Calculated properties

crystal, symmetry, case, functional, remark, result
NiRhAsO6, P-31c, at 300 K, r2SCAN+U, -, median MFP of heat-carrying phonons 52 nm; median heat-carrier speed 3.5 km/s; median heat-carrier lifetime 13 ps
wurtzite-stannite Cu2CdGeS4, Pmn21, holes, r2SCAN+SOC, "The undoped crystal's own electrons and holes change the coefficient by 10 μV/K or more up to 10¹⁹ per cm³ at 900 K, and the second set's often at heavier doping and lower temperature too. Those values hang on the gap, and on giving electrons and holes the same relaxation time. r2SCAN usually makes a gap too narrow. HSE06 gives these bands a gap of 1.67 eV", thermopower at 900 K for a doping level of 1e+18 cm⁻³ 174 μV K⁻¹; thermopower at 900 K for a doping level of 1e+19 cm⁻³ 529 μV K⁻¹; thermopower at 900 K for a doping level of 1e+20 cm⁻³ 346 μV K⁻¹; thermopower at 900 K for a doping level of 1e+21 cm⁻³ 170 μV K⁻¹
AgCNH2S2, I-42d, -, HSE06, -, clamped-ion dielectric permittivity ε(∞) 4.69; real part of the refractive index 2.17; birefringence Δn 0.131; normal-incidence reflectance below the band gap 0.136; α_e 12.9 Å³ per formula unit
Ba4OF6, P42/nmc, at 300 K, r²SCAN, -, third-order force as a percentage of the second-order force for classical thermal displacements 23; percentage contribution of four-phonon processes to the scattering of heat-carrying phonons 6; coherences' conductivity κ_C as a percentage of total lattice thermal conductivity 8